First-principles data

| formula | space group | theory | remark | energy of mixing from TaSn3S5Se3 and TaSn3S5Te3 in the Pm structure [meV/atom] |
|---|---|---|---|---|
| TaSn3S5TeSe2 | Pm | HSE06 | doubtful: it includes the strain energy of another functional's geometry | 6.910 |